Calculated properties

Formula	Symmetry	Case	Theory	Remark	Result
VNiSi	F-43m	Fe substituting for Ni, 12.5% Fe	DFT-PBE	doubtful	density of states N(E) averaged over approximately E_F ± 0.4 eV 0.837 states/eV per atom; spin polarisation in the vicinity of the Fermi level 58.55 %
tetragonal TiMoC	I-4m2	nitrogen on the carbon site (next to 2 Mo and 4 Ti), 25% N-doped	DFT-r2SCAN	-	density of states N(E) averaged over approximately E_F ± 0.4 eV 0.632 states/eV per atom